Computed values

Pd4Sc3 [R-3] by DFT-r2SCAN -> density 7.63 g/cm³, energy above competing phases -5 meV/atom, cohesive energy 4.99 eV/atom, states at Fermi level 0.48 per eV per atom
AuPO4 [C2/c] by DFT-HSE06 -> computed least direct gap 3.56 eV, computed band gap with spin-orbit coupling 3.64 eV
TlRbS4 [P1] by r²SCAN+rVV10 -> density 4.07 g/cm³, energy above competing phases 33 meV/atom, cohesive energy 3.09 eV/atom
Ta2Fe3Ge [P63/mmc] by r²SCAN+rVV10 -> largest atomic moment 2.24 μB, magnetisation 0.00 T, size of the spin polarisation at Fermi level 0.00 %, lead of parallel spins over the best other order -16 meV per magnetic atom
MoTaTe4 [Pmn21] by r²SCAN+D4 -> lowest plasma frequency of any direction 1.28 eV, highest plasma frequency of any direction 3.14 eV, plasma frequency along a 3.14 eV, plasma frequency along b 1.92 eV, plasma frequency along c 1.28 eV, root-mean-square Fermi velocity 3.67 10⁵ m/s
Sn2Rh2Ba(105) surface [I4/mmm] by DFT-PBEsol -> surface energy 0.90 J/m2
CrHf24Si15 [Imm2] by DFT-r2SCAN -> density 10.95 g/cm³, energy above competing phases 45 meV/atom, cohesive energy 6.42 eV/atom, states at Fermi level 0.61 per eV per atom
NbTa7Ag4F48 [P1] by r²SCAN+D4 (remark: the magnetic order is undecided) -> magnetic moment 0.07 μB/atom
ZrHfO4 [P-4m2] by DFT-r2SCAN -> magnetic moment 0.00 μB/atom
SnGa2Te(110) surface [I-42d] by the study of adsorption in HSE06+D4 (starting from r²SCAN+rVV10's structures) -> adsorption energy of O by HSE06+D4 0.29 eV, adsorption energy of S by HSE06+D4 -0.70 eV, adsorption energy of O less that of S by HSE06+D4 0.99 eV
Fe7Nb6 μ phase by a learned potential, on slabs that it relaxed and DFT didn't -> mean surface energy of the equilibrium shape, from slabs that a learned potential relaxed and DFT didn't 3.00 J/m², share of the equilibrium shape on its main form of face, from slabs that a learned potential relaxed and DFT didn't 16 %, flatness of the equilibrium shape, from slabs that a learned potential relaxed and DFT didn't 1.011, elongation of the equilibrium shape, from slabs that a learned potential relaxed and DFT didn't 1, sphericity of the equilibrium shape, from slabs that a learned potential relaxed and DFT didn't 0.99
ZnCu2BaSe3 [P42/mmc] by r²SCAN+rVV10 -> density 5.87 g/cm³, energy above competing phases 156 meV/atom, cohesive energy 3.74 eV/atom
LaBr2F [Pnma] by DFT-r2SCAN -> density 4.52 g/cm³, energy above competing phases 72 meV/atom, cohesive energy 4.84 eV/atom
CuAgF3(001) surface [P21/c] by r²SCAN+U+rVV10 -> ionization potential 7.12 eV
Tb6HgSe4 [Cmcm], neutral Se vacancy by r²SCAN+rVV10 (remark: 4f moments left out) -> change of the net moment by a vacancy 0.00 μB
Ga35InSe36 [P3m1] by HSE06+D3 -> magnetic moment 0.00 μB/atom
CuMnZr4(110) surface [P4/mcc] by DFT-r2SCAN -> work function 3.34 eV
PtZrSi(013) surface [Pnma] by DFT-PBEsol -> work function 4.27 eV
YNbO2(SeO3)2 [Cmce], Ga on Se's site by the study of a defect (r²SCAN, along one configuration coordinate) -> width of the defect's emission band at half its height, at 300 K 0.50 eV, defect's Huang-Rhys factor 8.6
TaSn3Cu8S12 [P1] by B3LYP -> formation energy -0.50 eV/atom
pyrochlore-type Sc2Si2O7, vanadium substitutional on silicon by the study of a defect (r²SCAN, along one configuration coordinate) -> width of the defect's emission band at half its height, at 300 K 0.71 eV, defect's Huang-Rhys factor 11.0
Ag2ZnAlF7 [Imma] by DFT-HSE06 -> computed band gap 3.87 eV
Bi3Y12SbO28 [C2/m] by DFT-r2SCAN -> electronic permittivity by r2SCAN 4.28
antipovite (Cu5O10P2), (001) surface plane by DFT-r2SCAN -> adsorption energy of H by r2SCAN -0.36 eV
InNi4Er [F-43m] by DFT-r2SCAN -> formation energy -0.40 eV/atom
Ta16MnBa7O48 [P-31m] by r²SCANh -> computed band gap 5.24 eV
Ti2ScN [Cmmm], C_i by DFT-PBEsol -> binding energy of one added C atom 0.74 eV, volume that one added C atom takes up 5.9 Å³, change of the cell's net moment with one C atom added 0.00 μB
TiSe5 [Cmcm] by vdW-DF3-opt2 -> barrier to sliding 3.63 meV/Å², barrier to sliding, at the harder gap if there are two 3.63 meV/Å²
HfGd2N3 [C2/m] by DFT-r2SCAN -> formation energy -1.86 eV/atom
Cd4Te3Se [Pmm2] by DD-RSH-CAM with spin-orbit coupling -> computed excess of the least direct gap over the band gap by DD-RSH-CAM 0.00 eV
CaMgSb [P4/nmm] by r²SCAN+rVV10 (remark: the magnetic order is undecided) -> largest atomic moment 0.20 μB, magnetisation 0.13 T, size of the spin polarisation at Fermi level 27 %
zircon-type ScAsO4 [I41/amd] by DFT-HSE06 -> computed least direct gap 6.00 eV